{"compound": "Ti₂Co₂Cu₂GaAl", "space_group": "P-4m2, #115", "method": "DFT-r2SCAN", "nearest neighbours (Co–Al) [Å]": 2.56, "nearest neighbours (Cu–Ga) [Å]": 2.56, "nearest neighbours (Ti–Co) [Å]": 2.56, "nearest neighbours (Ti–Cu) [Å]": 2.56}
{"compound": "C₈H₁₈N₂O₁₂Se₂V₂", "space_group": "P-1, #2", "method": "r2SCAN+U+rVV10", "elastic constant (C24) [GPa]": 0.0, "elastic constant (C25) [GPa]": 2.8, "elastic constant (C26) [GPa]": -3.1, "elastic constant (C34) [GPa]": -2.3, "elastic constant (C35) [GPa]": 5.3, "elastic constant (C36) [GPa]": -0.2}
{"compound": "CsRb₂At₃", "space_group": "P-3m1, #164", "method": "r2SCAN+rVV10 shifted to the HSE06 gap", "refractive index at long wavelengths": 1.78, "electronic permittivity": 3.17, "refractive index at 589 nm": 1.83, "birefringence at long wavelengths": 0.002, "birefringence at 589 nm": 0.002, "Abbe number": 21}
{"compound": "OsAl2", "space_group": "I4/mmm", "method": "DFT-r2SCAN", "electron density of states mass [m_e]": 1.7, "effective density of conduction states at 300 K [per cm³]": 5.6e+19, "distance to the next conduction band [eV]": 2.05, "hole mass [m_e]": 0.24, "hole density of states mass [m_e]": 0.68, "effective density of valence states at 300 K [per cm³]": 1.4e+19}